Calculated properties

crystal  space group  system  theory  remark  result  experiment
BaGeP2Se8  C2/m  -  TM  -  ΔHf -0.37 eV/atom  -
Sr₂GaSi (strontium gallium silicide)  No. 5  -  DFT-HSE06  -  electronic density of states near the Fermi level (within about 0.4 eV) 0.329 states/eV per atom  -
Ca2AlGaO5  Cm  -  LAK  doubtful: it includes the strain energy of another functional's geometry  enthalpy of mixing ΔH_mix from the Fmmm end members Ca₂Al₂O₅ and Ca₂Ga₂O₅ 1.054 meV per atom  -
CsCaSbCl₆  No. 149  -  r2SCAN+D3(BJ)-ATM  -  minimum optical phonon frequency ω_min at the Γ point (imaginary modes negative) 24.45 1/cm; ε∞ (isotropic average) 2.758; orientationally averaged refractive index in the long-wavelength limit 1.661; double refraction (ne − no) -0.101  -
Au₂GaAlSe₄ (gold gallium aluminum selenide)  No. 121  -  PBE0+SOC  -  theoretical minimum direct energy gap 0.985 eV  -
hexagonal MoP  -  sheared by +0.75% between the [112̄0] and [11̄00] axes  r2SCAN+D3(BJ)-ATM  -  electronic density of states near the Fermi level (within about 0.2 eV) 0.369 states/eV per atom; ⟨vF⟩ 6.451 10⁵ m/s; direction-averaged Drude plasma frequency 5.534 eV; product of resistivity and electron mean free path, averaged over directions 11.44 10⁻¹⁶ Ω m²; E(ε) − E(0) 0.306 meV per atom; τ 0.907 GPa  -
YCuO₂ (yttrium copper oxide)  No. 12  -  DFT-PBEsol  -  theoretical VBM–CBM gap 2.59 eV  YCuO2 (phase not stated): optical gap = 3.5 eV
intermetallic TiRhNiCu  No. 47  -  DFT-HSE06  -  atomic volume 12.6 Å³/atom  -
YSeO3F  P21/m  -1.5% uniaxial strain along [100]  r2SCAN+D3(BJ)-ATM  -  ε(0) 8.4  -
Si4GeSn3  Pmm2  +1.6% biaxial strain in the (010) plane  r2SCAN+SOC  -  electronic density of states near the Fermi level (within about 0.2 eV) 0.027 states/eV per atom; E(ε) − E(0) 6.063 meV per atom; average of the two in-plane principal stresses (tension taken as positive) 2.311 GPa  -
KNaCs₂Se₂ (potassium sodium cesium selenide)  No. 99  -  r2SCAN0  -  strong optical absorption onset E_onset at 10 μm⁻¹ 4.065 eV; reflectance (589 nm) 10.49 %; refractive index n (λ = 589 nm) 1.958; imaginary refractive index (589 nm) 0.000; refractive index n (λ = 193 nm) 1.777; imaginary refractive index (193 nm) 1.115  -
BaPb₃S₄ (barium lead sulfide)  No. 65  +1.6% strain applied along the [010] axis  PET-MAD-S 1.6 (machine-learned potential)  -  E(ε) − E(0) 2.426 meV per atom; axial stress under uniaxial loading (tensile positive) 1.688 GPa  -
LiIrTe₂ (lithium iridium telluride)  No. 164  -  B1WC  -  theoretical VBM–CBM gap 0.67 eV  -
ZrTiAs2  P63mc  -  AM05  -  electronic density of states near the Fermi level (within about 0.2 eV) 0.398 states/eV per atom  -
Ag₂Se (silver selenide)  No. 62  -  DFT-HSE06  doubtful: it includes the strain energy of another functional's geometry  ΔE relative to P212121 11.53 meV per atom  -
Rb₂MgICl₃  No. 71  -  DFT-r2SCAN  -  hole effective mass (harmonic mean over directions) 1.315 m_0; highest Γ-point phonon frequency of the simulation cell 250.4 1/cm  -
stannite-type CuZn₂GaSe₄  -  -  PET-OMAD-S (machine-learned potential)  -  atomic volume 21.9 Å³/atom  -
Na2TlCl3  Immm  -  DFT-r2SCAN  without LO-TO splitting  ω_max(Γ) 182 1/cm  -
Ba₂SrV₂O₈ (barium strontium vanadium oxide)  No. 166  -  PET-MAD-S 1.6 (machine-learned potential)  -  atomic volume 15.4 Å³/atom  -
D019 Fe₃Ga  No. 194  +1.6% strain applied along the [0001] axis  r2SCAN+SOC  -  theoretical VBM–CBM gap 0.00 eV  -
SrGeNb₂O₈  No. 12  ε_biax = -3% in the (001) plane  DFT-r2SCAN  -  minimum optical phonon frequency ω_min at the Γ point (imaginary modes negative) 35.57 1/cm  -
M'-LuTaO4  P2/c  -  DFT-r2SCAN  -  mean interatomic distance between lutetium and its 6 nearest neighbouring atoms 2.278 Å  -
InGaN2  R-3m  -  DFT-r2SCAN  -  atomic volume 11.0 Å³/atom  -
Sc₃As₂S  No. 164  ε_biax = +2.4% in the (0001) plane  DFT-PBEsol  -  atomic volume 19.4 Å³/atom  -
Sc₄InB₂S  No. 187  -  PET-MAD-S 1.6 (machine-learned potential)  -  minimum optical phonon frequency ω_min at the Γ point (imaginary modes negative) 45.65 1/cm  -
SrPbHf₂S₄O₂  No. 44  -  DFT-PBEsol  doubtful: the cell and its end members may not have kept one structure  enthalpy of mixing ΔH_mix from the Imm2 end members SrPbHf₂O₆ and SrPbHf₂S₆ 7.393 meV per atom  -
Ba₂TaO₄ (barium tantalum oxide)  No. 139  at 6 gigapascals  OFR2  -  electronic density of states near the Fermi level (within about 0.2 eV) 0.292 states/eV per atom  -
intermetallic TiCuZnIn  No. 216  -  MACE-MPA-0 (machine-learned potential)  -  polycrystalline longitudinal elastic wave velocity vl 4.225 km/s; shear sound speed (polycrystalline) 2.086 km/s; Debye temperature derived from elastic moduli 277.4 K  -
W₄Si₃C  No. 42  -  PET-MAD-S 1.6 (machine-learned potential)  -  G_VRH 119.8 GPa; polycrystalline Young's modulus (Hill) 304.3 GPa; highest Γ-point phonon frequency of the simulation cell 510.6 1/cm; enthalpy of mixing ΔH_mix from the P6̄m2 end members WC and WSi 258.3 meV per atom; Hill-averaged Poisson ratio 0.270; polycrystalline longitudinal elastic wave velocity vl 5.522 km/s  -
intermetallic Y₅Ag  No. 123  -  DFT-r2SCAN  -  volumetric mass density 5.039 g/cm3; average nearest-neighbor distance ⟨dNN⟩ 3.353 Å; unit-cell parameter a 3.573 Å; cell parameter along the c axis 14.26 Å; average distance from the Ag site to its 8 nearest neighbors 3.133 Å  -
Rb₂TlInO₄ (rubidium thallium indium oxide)  No. 10  -  DFT-HSE06  -  theoretical VBM–CBM gap 2.47 eV  -
PNO  No. 24  under biaxial strain of +2% in the (010) plane, other dimensions fixed  DFT-r2SCAN  -  theoretical minimum direct energy gap 6.061 eV  -